Calculations on the HfN(100) surface step HfNF3(a) → HfF3(a) + N(a) (Hf/N-terminated face) with harmonic transition-state theory on rev-vdW-DF2 (remark: this method missed its lab check on barriers; the saddle has no imaginary mode on a rigid slab) yield a log10 k_fwd (s⁻¹) at 200 °C of -19.9, a log10 k_fwd (s⁻¹) at 300 °C of -14.1, a log10 k_fwd (s⁻¹) at 400 °C of -10.0 and a log10 of the reverse rate constant in s⁻¹ at 300 °C, per site at unit coverages of 8.1.